Calculated properties

1. ordered Sn0.5Ge0.5Te (Pmn21), +1.6% biaxial strain in the (010) plane, other dimensions held: rVV10 mean nearest-neighbor separation 2.912 angstrom, smallest first-neighbour distance of tellurium 2.810 angstrom, longest Te–X distance (X = first-shell neighbor) 3.053 angstrom
2. ordered SnS1.5Se0.5, nanosheet: PBE mean nearest-neighbor separation 2.618 angstrom, thickness d from the bottommost to the topmost atom 3.104 angstrom, a-axis length 3.738 angstrom, b lattice parameter 6.467 angstrom, avg. NN distance at the Sn site (6 neighbors) 2.632 angstrom
3. TiSn2S4Se2 (P3m1), +2.25% shear strain between [1-100] and [0001]: r2SCAN+D3(BJ) mean nearest-neighbor separation 2.548 angstrom, smallest first-neighbour distance of titanium 2.447 angstrom, longest Ti–X distance (X = first-shell neighbor) 2.597 angstrom
4. tantala (Ta2O5) (Pbam), +1.12% shear strain between [010] and [100]: PBEsol mean nearest-neighbor separation 1.864 angstrom, smallest first-neighbour distance of oxygen 1.819 angstrom, longest O–X distance (X = first-shell neighbor) 2.043 angstrom
5. InAsS4, nanosheet, +4% biaxial strain in its plane: PBE mean nearest-neighbor separation 2.482 angstrom, thickness d from the bottommost to the topmost atom 2.837 angstrom, smallest first-neighbour distance of arsenic 2.413 angstrom, longest As–X distance (X = first-shell neighbor) 2.508 angstrom
6. ordered Mg0.5Zn0.5Se (P3m1), +2.25% uniaxial strain along [0001], other dimensions held: PBEsol mean nearest-neighbor separation 2.494 angstrom, smallest first-neighbour distance of zinc 2.468 angstrom, longest Zn–X distance (X = first-shell neighbor) 2.496 angstrom
7. palladium silicide (Pd2Si) (P-62m), -3% biaxial strain in the (0001) plane, other dimensions held: LDA mean nearest-neighbor separation 2.376 angstrom, smallest first-neighbour distance of silicon 2.324 angstrom, longest Si–X distance (X = first-shell neighbor) 2.564 angstrom
8. GeVCSn (Pmm2), on the lattice of GeSiCSn: PBE mean nearest-neighbor separation 2.130 angstrom, avg. NN distance at the V site (2 neighbors) 1.891 angstrom